Calculated properties

We ran r²SCAN on a neutral Pt vacancy in a sheet of PtTeCl2 (32-atom cell) (remark: doubtful) and found that its E_vac − E_CBM is 5.61 eV. We ran MACE-MPA-0 (machine-learned potential) on a neutral Cu vacancy (V_Cu) in Cu₂In (Cmcm, No. 63) (Cu-rich environment, 36 atoms per supercell) and found that its formation enthalpy is 0.36 eV.